First-principles data

1. Cl-adsorbed Ru(0001) (θ = 4.0 Cl/nm², initially adsorbate-free surface), 0.76 nm² surface cell: r²SCAN+rVV10 (remark: from a provisional projection) mean ICOHP of the intact back bonds to Ru before the modification (surface Ru bonded to 1 Cl of the added atoms) -1.57 eV, mean ICOHP of the intact back bonds to Ru after the modification (surface Ru bonded to 1 Cl of the added atoms) -1.50 eV
2. RuAl (110) surface, bare before adsorption, with 16.0 × 10¹⁴ S atoms/cm² adsorbed, 1.00 nm² surface cell: r²SCAN+rVV10 (remark: a rebuilt layer, which a real surface needn't reach; from a provisional projection; r2SCAN+rVV10's magnetism here may be an artefact) mean ICOHP of the intact back bonds to Ru before the modification (lifted surface Al bonded to 3 S of the added atoms) -2.08 eV, mean ICOHP of the intact back bonds to Ru after the modification (lifted surface Al bonded to 3 S of the added atoms) -1.96 eV